At the r2SCAN+U level, the (110) surface of double perovskite Ba2MnMoO6 in Fm-3m (ending in 2 O over Ba2MnMoO2) shows a sphere-integrated magnetisation of the outermost manganese atoms of 3.93 μB. At the DFT-r2SCAN level, the (011) surface of Y2Co2Cu in Immm (ending in half a plane of Cu over Co) shows a sphere-integrated magnetisation of the outermost cobalt atoms of 1.58 μB. At the r2SCAN+U level, CaTi2O4-type magnesium chromite(130) surface (O termination above Mg) shows a sphere-integrated magnetisation of the outermost chromium atoms of 2.37 μB. At the DFT-r2SCAN level, TaMnIrPt(111) surface in Pmmm (TaMnIrPt termination above TaMnIrPt) shows a sphere-integrated magnetisation of the outermost manganese atoms of 4.03 μB and a sphere-integrated magnetisation of the outermost tantalum atoms of 0.26 μB. At the DFT-r2SCAN level, the (110) surface of EuGe2 in Cmmm (ending in Ge over Eu) shows a sphere-integrated magnetisation of the outermost europium atoms of 6.78 μB. According to r2SCAN+U, MgCo$_{2}$(PO$_{4}$)$_{2}$(011) surface in P2$_{1}$/c (O termination above Co, O, P and O) has a sphere-integrated magnetisation of the outermost cobalt atoms of 2.47 μB. At the r2SCAN+U level, Sr$_{2}$CoF$_{6}$(100) surface in P2$_{1}$/c (F termination above Sr, F and F) shows a sphere-integrated magnetisation of the outermost cobalt atoms of 2.60 μB. At the DFT-r2SCAN level, the (10-10) surface of GdZnGa in P63/mmc (ending in half a plane of Gd over ZnGa) shows a sphere-integrated magnetisation of the outermost gadolinium atoms of 7.18 μB. According to r2SCAN+U, the (100) surface of FeTi2O5 in Cmcm (ending in half a plane of FeTi2O5 over FeTi2O5) has a sphere-integrated magnetisation of the outermost iron atoms of 3.35 μB. At the r2SCAN+U level, TiVO$_{4}$(001) surface in C2/m (O termination above VO) shows a sphere-integrated magnetisation of the outermost vanadium atoms of 0.68 μB. At the r2SCAN+U level, KMnF$_{4}$·H$_{2}$O(11$\bar{1}$) surface in C2/c (H termination above K) shows a sphere-integrated magnetisation of the outermost manganese atoms of 3.25 μB. At the DFT-r2SCAN level, ScCrN$_{2}$(10$\bar{1}$1) surface in R$\bar{3}$m (half a plane of Cr termination above N) shows a sphere-integrated magnetisation of the outermost chromium atoms of 1.82 μB. According to r2SCAN+rVV10, C$_{8}$H$_{12}$Cu$_{2}$O$_{8}$P$_{2}$(011) surface in P2$_{1}$/c (half a plane of H termination above 3 H) has a sphere-integrated magnetisation of the outermost copper atoms of 0.60 μB. At the DFT-r2SCAN level, the (010) surface of Mn3As2 in C2/m (ending in Mn3As2 over Mn3As2) shows a sphere-integrated magnetisation of the outermost manganese atoms of 4.05 μB. At the DFT-r2SCAN level, the (010) surface of Sr2GdO4 in Pbam (ending in O over Sr) shows a sphere-integrated magnetisation of the outermost oxygen atoms of 0.28 μB and a sphere-integrated magnetisation of the outermost gadolinium atoms of 6.69 μB. At the DFT-r2SCAN level, the (011) surface of CoP in Pnma (ending in P over Co) shows a sphere-integrated magnetisation of the outermost cobalt atoms of 0.02 μB.